Computed values

PBE run on Ba2SiOS3 (P21/m) finished: calculated minimum direct energy gap = 3.15 eV
r²SCAN run on CsNbTeO6 (Ima2) finished: calculated minimum direct energy gap = 3.31 eV
rev-vdW-DF2 run on GeBrCl (P4mm) finished: calculated minimum direct energy gap = 0.94 eV
r²SCAN+D4 run on ordered BiAsTe0.5S2.5 (P-1) finished: calculated minimum direct energy gap = 1.68 eV
HSE06 run on Cs2Ca2TeO6 (C2/m) finished: calculated minimum direct energy gap = 4.67 eV
r²SCAN run on SrLa2BeO5 (I4/mcm) finished: calculated minimum direct energy gap = 4.30 eV
r²SCAN run on CoTi2O5 (Cmcm) finished: calculated minimum direct energy gap = 1.33 eV
HSE06 run on LiHoO2 (I41/amd) (remark: 4f levels left out) finished: calculated minimum direct energy gap = 6.02 eV
PBE run on TlAg3S2 (C2/m) finished: calculated minimum direct energy gap = 0.87 eV
HSE06 run on CsLuCd2Te4 (P3m1) finished: calculated minimum direct energy gap = 2.06 eV
HSE06 run on ordered Na0.5Li0.5BH4 (P3m1) finished: calculated minimum direct energy gap = 7.99 eV, density = 0.95 g cm⁻³, energy above the convex hull of competing phases = 23 meV per atom
HSE06 run on LiCo2O3 (C2/m) finished: calculated minimum direct energy gap = 3.23 eV, density = 5.61 g cm⁻³